PET-OMat-S (machine-learned potential) run on Ga2Al3PSb4 (Cm), neutral vacant Al site (Va_Al) (next to 4 Sb), 30-atom supercell, elemental reference states finished: E_form = 2.04 eV
PET-MAD-S 1.6 (machine-learned potential) run on MoReS2Te2 (Imm2), neutral Te vacancy (next to 2 Mo and 1 Re), 24-atom cell, from the pure elements finished: E_form = 2.01 eV
PET-OMat-S (machine-learned potential) run on Ta5NbN6 (Pmm2), neutral vacant N site (Va_N) (site 3 of 4), 24-atom supercell, elemental reference states finished: E_form = 3.72 eV
SevenNet-0 (machine-learned potential) run on Ga2AlAs3 (P1), neutral Ga vacancy (site 2 of 4), 24-atom cell, from the pure elements finished: E_form = 2.17 eV
r²SCAN+rVV10 run on In4Ga3As7 (Cm), neutral vacant In site (Va_In) (site 2 of 4), 42-atom supercell, elemental reference states (remark: doubtful: it includes the strain energy of another functional's geometry) finished: E_form = 3.50 eV
PET-OMat-S+D3(BJ) (machine-learned potential) run on MgCdSe2 (P3m1), neutral vacant Mg site (Va_Mg), 36-atom supercell, elemental reference states finished: E_form = 4.54 eV
DFT-PBEsol run on CuAu-ordered InAlAs2 (P-4m2), neutral As interstitial, 32-atom cell, from the pure elements (remark: doubtful: it includes the strain energy of another functional's geometry) finished: E_form = 2.55 eV
DFT-PBEsol run on ScIn4GaN6 (C2/m), neutral vacant N site (Va_N) (next to 1 Ga, 3 In and 2 Sc), 24-atom supercell, elemental reference states finished: E_form = 2.06 eV
DFT-r2SCAN run on GeSi2C2Sn (P3m1), neutral Si vacancy (4-fold site), 24-atom cell, from the pure elements finished: E_form = 1.40 eV
PET-OMat-S (machine-learned potential) run on Ti3MoAl2N2 (P3m1), neutral Mo vacancy, 32-atom cell, from the pure elements finished: E_form = 1.69 eV
DFT-r2SCAN run on Sc5GaN6 (P-3m1), neutral interstitial F atom (F_i), 48-atom supercell, elemental reference states (remark: doubtful) finished: E_form = -0.75 eV
DFT-PBE run on L12 ScPt3 (Pm-3m), neutral Sc vacancy, 32-atom cell, Pt-rich finished: E_form = 0.86 eV
vdW-DF run on GeSi7 (R3), neutral native Ge interstitial (Ge_i), Si-rich case, periodic cell with 32 atoms (remark: doubtful: it includes the strain energy of another functional's geometry) finished: E_form = 2.15 eV
optB88-vdW run on ZrSnS3Se (P3m1), neutral Se vacancy, 24-atom cell, from the pure elements (remark: doubtful: it includes the strain energy of another functional's geometry) finished: E_form = 0.98 eV
PBE+D3(BJ) run on InP3 (R-3m), neutral In vacancy, 32-atom cell, In-rich (remark: doubtful: it includes the strain energy of another functional's geometry) finished: E_form = 3.06 eV
DFT-r2SCAN run on GaAlP2 (P3m1), neutral vacant Ga site (Va_Ga) (site 1 of 3), 36-atom supercell, elemental reference states (remark: doubtful: it includes the strain energy of another functional's geometry) finished: E_form = 4.68 eV
PET-OMat-S (machine-learned potential) run on cubic SrTiO3 (Pm-3m), neutral vacant Sr site (Va_Sr), 35-atom supercell, elemental reference states finished: E_form = 8.12 eV
r²SCAN+D3(BJ) run on NiTeSe (P3m1), neutral vacant Te site (Va_Te), 27-atom supercell, elemental reference states finished: E_form = 1.33 eV
DFT-r2SCAN run on Ta4As3P (C2), neutral vacant Ta site (Va_Ta) (site 2 of 3), 32-atom supercell, elemental reference states finished: E_form = 3.39 eV
vdW-DF-cx run on GaAlAs2 (Cm), neutral vacant As site (Va_As) (site 2 of 6), 36-atom supercell, elemental reference states (remark: doubtful: it includes the strain energy of another functional's geometry) finished: E_form = 3.46 eV
DFT-PBEsol run on ThRhAl (P31m), neutral B interstitial, 27-atom cell, from the pure elements finished: E_form = 1.31 eV
SevenNet-0 (machine-learned potential) run on WMoSTe3 (P3m1), neutral antisite S on the Te sublattice (S_Te) (site 1 of 3), (0001) biaxial strain ε = +2.4% (indexed on the ordered crystal's axes), 24 atoms per cell, elemental reference states (remark: doubtful: it includes the strain energy of another functional's geometry) finished: E_form = -1.07 eV
RPBE run on SbNiO3 (R3), neutral vacant Sb site (Va_Sb) (site 1 of 2), 40-atom supercell, elemental reference states (remark: doubtful: it includes the strain energy of another functional's geometry) finished: E_form = 1.63 eV
DFT-PBEsol run on Al2Cu (P-3m1), neutral vacant Al site (Va_Al), biaxial ε∥ = +2% in (0001) ({111} in cubic indices), 27 atoms/cell, Al-rich chemical potentials (remark: doubtful) finished: E_form = 1.49 eV
DFT-PBE run on In2GaAlO6 (P-6m2), neutral vacant In site (Va_In), 30-atom supercell, elemental reference states finished: E_form = 8.34 eV
optB88-vdW run on Ga2NbSbO8 (Cm), neutral vacant Ga site (Va_Ga) (site 2 of 2), 36-atom supercell, elemental reference states (remark: doubtful: it includes the strain energy of another functional's geometry) finished: E_form = 8.83 eV
PET-OMAD-S (machine-learned potential) run on PbSnSTe (R3m), neutral vacant Sn site (Va_Sn), 28-atom supercell, elemental reference states finished: E_form = 0.96 eV
DFT-PBEsol run on Ti3VSi2C2 (P3m1), neutral vacant Ti site (Va_Ti) (site 2 of 3), 32-atom supercell, elemental reference states (remark: doubtful) finished: E_form = 5.22 eV
DFT-PBEsol run on Pd4GeSi (P-6), neutral Ge vacancy (9-fold site), 36-atom cell, from the pure elements finished: E_form = 2.45 eV
DFT (LDA) run on In2AsSb (P3m1), neutral native Sb interstitial (Sb_i), 36-atom supercell, elemental reference states (remark: doubtful: it includes the strain energy of another functional's geometry) finished: E_form = 2.25 eV
DFT-r2SCAN run on Mg2AlIn (P2/m), neutral antisite Al on the Mg sublattice (Al_Mg) (next to 4 Al, 2 In and 6 Mg), 32-atom supercell, elemental reference states finished: E_form = 0.29 eV
PET-OMat-S (machine-learned potential) run on AlSnN2H (P-6m2), neutral antisite Sn on the Al sublattice (Sn_Al), 30-atom supercell, elemental reference states finished: E_form = 2.57 eV